According to r2SCAN+rVV10, Si-C-N glass (20 at.% C and 6 at.% N, balance Si, 2.515 g/cm3) (remark: a learned potential made the glass; this method failed its lab check; its conductivities tend to be low) has a thermal conductivity (Allen-Feldman, 100 K) of 0.397 W/(m·K), a thermal conductivity (Allen-Feldman, 150 K) of 0.565 W/(m·K), a thermal conductivity (Allen-Feldman, 200 K) of 0.669 W/(m·K), a thermal conductivity (Allen-Feldman, 250 K) of 0.734 W/(m·K), a thermal conductivity (Allen-Feldman, 400 K) of 0.824 W/(m·K) and a thermal conductivity (Allen-Feldman, 500 K) of 0.849 W/(m·K).